Calculated properties

## gaseous Ni(allyl)2, name: bis(allyl)nickel
G0W0@ωB97X-D3(BJ)//ωB97X-D3(BJ) results
remark: not checked against measurements
binding energy of occupied level 7 counted down from the HOMO, degenerate levels counted once: 10.7 eV
binding energy of occupied level 8 counted down from the HOMO, degenerate levels counted once: 12.1 eV
binding energy of occupied level 9 counted down from the HOMO, degenerate levels counted once: 13.2 eV
binding energy of occupied level 10 counted down from the HOMO, degenerate levels counted once: 13.4 eV
binding energy of occupied level 11 counted down from the HOMO, degenerate levels counted once: 14.6 eV
binding energy of occupied level 12 counted down from the HOMO, degenerate levels counted once: 16.1 eV

## gaseous Hf(MeCp)(NMe2)2, name: bis(dimethylamido)(methylcyclopentadienyl)hafnium
G0W0@ωB97X-D3(BJ)//ωB97X-D3(BJ) results
remark: not checked against measurements
binding energy of occupied level 7 counted down from the HOMO, degenerate levels counted once: 12.5 eV
binding energy of occupied level 8 counted down from the HOMO, degenerate levels counted once: 12.7 eV
binding energy of occupied level 9 counted down from the HOMO, degenerate levels counted once: 12.8 eV
binding energy of occupied level 10 counted down from the HOMO, degenerate levels counted once: 13.3 eV
binding energy of occupied level 11 counted down from the HOMO, degenerate levels counted once: 13.5 eV
binding energy of occupied level 12 counted down from the HOMO, degenerate levels counted once: 14.5 eV

## gaseous InH2(NMe3), name: dihydrido(trimethylamine)indium
G0W0@ωB97X-D3(BJ)//ωB97X-D3(BJ) results
remark: not checked against measurements
binding energy of occupied level 7 counted down from the HOMO, degenerate levels counted once: 13.8 eV
binding energy of occupied level 8 counted down from the HOMO, degenerate levels counted once: 14.1 eV
binding energy of occupied level 9 counted down from the HOMO, degenerate levels counted once: 14.9 eV
binding energy of occupied level 10 counted down from the HOMO, degenerate levels counted once: 16.8 eV
binding energy of occupied level 11 counted down from the HOMO, degenerate levels counted once: 17.2 eV
binding energy of occupied level 12 counted down from the HOMO, degenerate levels counted once: 20.6 eV

## gaseous W(CO)2, name: dicarbonyltungsten
G0W0@ωB97X-D3(BJ)//ωB97X-D3(BJ) results
remark: not checked against measurements
binding energy of occupied level 7 counted down from the HOMO, degenerate levels counted once: 14.3 eV
binding energy of occupied level 8 counted down from the HOMO, degenerate levels counted once: 14.6 eV
binding energy of occupied level 9 counted down from the HOMO, degenerate levels counted once: 15.4 eV
binding energy of occupied level 10 counted down from the HOMO, degenerate levels counted once: 17.6 eV
binding energy of occupied level 11 counted down from the HOMO, degenerate levels counted once: 18.3 eV
binding energy of occupied level 12 counted down from the HOMO, degenerate levels counted once: 33.1 eV

## gaseous LaMe2(OH), name: hydroxodimethyllanthanum
G0W0@ωB97X-D3(BJ)//ωB97X-D3(BJ) results
remark: not checked against measurements
binding energy of occupied level 7 counted down from the HOMO, degenerate levels counted once: 24.8 eV
binding energy of occupied level 8 counted down from the HOMO, degenerate levels counted once: 25.2 eV
binding energy of occupied level 9 counted down from the HOMO, degenerate levels counted once: 29.4 eV

## gaseous OiPr, name: isopropoxyl radical
G0W0@ωB97X-D3(BJ)//ωB97X-D3(BJ) results
remark: not checked against measurements
binding energy of occupied level 7 counted down from the HOMO, degenerate levels counted once: 14.1 eV
binding energy of occupied level 8 counted down from the HOMO, degenerate levels counted once: 14.4 eV
binding energy of occupied level 9 counted down from the HOMO, degenerate levels counted once: 15.0 eV
binding energy of occupied level 10 counted down from the HOMO, degenerate levels counted once: 15.8 eV
binding energy of occupied level 11 counted down from the HOMO, degenerate levels counted once: 16.5 eV
binding energy of occupied level 12 counted down from the HOMO, degenerate levels counted once: 16.9 eV

## gaseous Hf(OMe)4(py), name: tetramethoxo(pyridine)hafnium
G0W0@ωB97X-D3(BJ)//ωB97X-D3(BJ) results
remark: not checked against measurements
binding energy of occupied level 7 counted down from the HOMO, degenerate levels counted once: 11.3 eV
binding energy of occupied level 8 counted down from the HOMO, degenerate levels counted once: 13.4 eV
binding energy of occupied level 9 counted down from the HOMO, degenerate levels counted once: 14.1 eV
binding energy of occupied level 10 counted down from the HOMO, degenerate levels counted once: 14.2 eV
binding energy of occupied level 11 counted down from the HOMO, degenerate levels counted once: 14.4 eV
binding energy of occupied level 12 counted down from the HOMO, degenerate levels counted once: 14.7 eV

## gaseous HfCl4(SMe2), name: tetrachloro(dimethyl sulfide)hafnium
G0W0@ωB97X-D3(BJ)//ωB97X-D3(BJ) results
remark: not checked against measurements
binding energy of occupied level 7 counted down from the HOMO, degenerate levels counted once: 13.1 eV
binding energy of occupied level 8 counted down from the HOMO, degenerate levels counted once: 13.9 eV
binding energy of occupied level 9 counted down from the HOMO, degenerate levels counted once: 13.9 eV
binding energy of occupied level 10 counted down from the HOMO, degenerate levels counted once: 15.4 eV
binding energy of occupied level 11 counted down from the HOMO, degenerate levels counted once: 15.8 eV
binding energy of occupied level 12 counted down from the HOMO, degenerate levels counted once: 16.4 eV

## gaseous Rh(acac), name: (acetylacetonato)rhodium
G0W0@ωB97X-D3(BJ)//ωB97X-D3(BJ) results
remark: not checked against measurements; a ground state's spin is unsure; spin-contaminated
binding energy of occupied level 7 counted down from the HOMO, degenerate levels counted once: 12.5 eV
binding energy of occupied level 8 counted down from the HOMO, degenerate levels counted once: 13.0 eV
binding energy of occupied level 9 counted down from the HOMO, degenerate levels counted once: 13.7 eV
binding energy of occupied level 10 counted down from the HOMO, degenerate levels counted once: 13.8 eV
binding energy of occupied level 11 counted down from the HOMO, degenerate levels counted once: 14.3 eV
binding energy of occupied level 12 counted down from the HOMO, degenerate levels counted once: 14.5 eV

## gaseous Fe(PF3)3, name: tris(trifluorophosphine)iron
G0W0@ωB97X-D3(BJ)//ωB97X-D3(BJ) results
remark: not checked against measurements
binding energy of occupied level 7 counted down from the HOMO, degenerate levels counted once: 15.7 eV
binding energy of occupied level 8 counted down from the HOMO, degenerate levels counted once: 16.1 eV
binding energy of occupied level 9 counted down from the HOMO, degenerate levels counted once: 16.4 eV
binding energy of occupied level 10 counted down from the HOMO, degenerate levels counted once: 17.3 eV
binding energy of occupied level 11 counted down from the HOMO, degenerate levels counted once: 18.4 eV
binding energy of occupied level 12 counted down from the HOMO, degenerate levels counted once: 19.1 eV

## gaseous Pd(PF3), name: (trifluorophosphine)palladium
G0W0@ωB97X-D3(BJ)//ωB97X-D3(BJ) results
remark: not checked against measurements
binding energy of occupied level 7 counted down from the HOMO, degenerate levels counted once: 17.0 eV
binding energy of occupied level 8 counted down from the HOMO, degenerate levels counted once: 18.2 eV
binding energy of occupied level 9 counted down from the HOMO, degenerate levels counted once: 19.0 eV
binding energy of occupied level 10 counted down from the HOMO, degenerate levels counted once: 22.2 eV
binding energy of occupied level 11 counted down from the HOMO, degenerate levels counted once: 37.8 eV
binding energy of occupied level 12 counted down from the HOMO, degenerate levels counted once: 39.3 eV

## gaseous dmbd, name: 2,3-dimethyl-1,3-butadiene
G0W0@ωB97X-D3(BJ)//ωB97X-D3(BJ) results
binding energy of occupied level 7 counted down from the HOMO, degenerate levels counted once: 14.3 eV
binding energy of occupied level 8 counted down from the HOMO, degenerate levels counted once: 14.8 eV
binding energy of occupied level 9 counted down from the HOMO, degenerate levels counted once: 15.4 eV
binding energy of occupied level 10 counted down from the HOMO, degenerate levels counted once: 16.4 eV
binding energy of occupied level 11 counted down from the HOMO, degenerate levels counted once: 16.9 eV
binding energy of occupied level 12 counted down from the HOMO, degenerate levels counted once: 19.4 eV

## gaseous HfH2Cl2, name: dichlorodihydridohafnium
G0W0@ωB97X-D3(BJ)//ωB97X-D3(BJ) results
remark: not checked against measurements
binding energy of occupied level 7 counted down from the HOMO, degenerate levels counted once: 14.1 eV
binding energy of occupied level 8 counted down from the HOMO, degenerate levels counted once: 25.0 eV

## gaseous PEt3, name: triethylphosphine
G0W0@ωB97X-D3(BJ)//ωB97X-D3(BJ) results
binding energy of occupied level 7 counted down from the HOMO, degenerate levels counted once: 14.9 eV
binding energy of occupied level 8 counted down from the HOMO, degenerate levels counted once: 15.4 eV
binding energy of occupied level 9 counted down from the HOMO, degenerate levels counted once: 17.3 eV

## gaseous WCl4(OH), name: tetrachloro(hydroxo)tungsten
G0W0@ωB97X-D3(BJ)//ωB97X-D3(BJ) results
remark: not checked against measurements
binding energy of occupied level 7 counted down from the HOMO, degenerate levels counted once: 13.3 eV
binding energy of occupied level 8 counted down from the HOMO, degenerate levels counted once: 13.5 eV
binding energy of occupied level 9 counted down from the HOMO, degenerate levels counted once: 13.6 eV
binding energy of occupied level 10 counted down from the HOMO, degenerate levels counted once: 13.7 eV
binding energy of occupied level 11 counted down from the HOMO, degenerate levels counted once: 14.3 eV
binding energy of occupied level 12 counted down from the HOMO, degenerate levels counted once: 14.4 eV

## gaseous WOBr3, name: tribromooxotungsten
G0W0@ωB97X-D3(BJ)//ωB97X-D3(BJ) results
remark: not checked against measurements
binding energy of occupied level 7 counted down from the HOMO, degenerate levels counted once: 12.4 eV
binding energy of occupied level 8 counted down from the HOMO, degenerate levels counted once: 12.8 eV
binding energy of occupied level 9 counted down from the HOMO, degenerate levels counted once: 13.0 eV
binding energy of occupied level 10 counted down from the HOMO, degenerate levels counted once: 13.7 eV
binding energy of occupied level 11 counted down from the HOMO, degenerate levels counted once: 14.3 eV
binding energy of occupied level 12 counted down from the HOMO, degenerate levels counted once: 14.4 eV